First-principles data

At the DFT (r2SCAN) level, Fe₂B₃ (#63) shows a formation energy of -0.09 eV atom⁻¹. According to DFT (LDA), a 2D sheet of Ge₂SSe has a formation energy of -0.16 eV atom⁻¹. At the r2SCAN+D3(BJ) level, ZrTi₄Te₁₀ (#164) shows a formation energy of -0.87 eV atom⁻¹. According to DFT (PBEsol), DyLi2Pb (Fm-3m) (remark: doubtful) has a formation energy of -0.39 eV atom⁻¹. According to RPA@r2SCAN, Pd7Au2 (P-31m) (remark: doubtful: it includes the strain energy of another functional's geometry) has a formation energy of -0.03 eV atom⁻¹. According to PET-OMat-S (machine-learned potential), CaAuSb (#186) has a formation energy of -0.82 eV atom⁻¹. At the DFT (PBEsol) level, ReFeAl (#107) shows a formation energy of -0.25 eV atom⁻¹. According to PET-OMat-S (machine-learned potential), TaTiW₂Mo₂ (#139) has a formation energy of -0.12 eV atom⁻¹. According to hybrid DFT (HSE06), V₂InN (#194) (remark: doubtful: it includes the strain energy of another functional's geometry) has a formation energy of -0.64 eV atom⁻¹. At the DFT (LDA) level, In₃Ga₄AlAs₈ (#6) (remark: doubtful: it includes the strain energy of another functional's geometry) shows a formation energy of -0.25 eV atom⁻¹. According to PET-OMat-S (machine-learned potential), Sr3Ca3Zn2 (Pmma) has a formation energy of -0.10 eV atom⁻¹. At the vdW-DF2 level, CoNi₁₂Au₃ (#123) shows a formation energy of 0.08 eV atom⁻¹.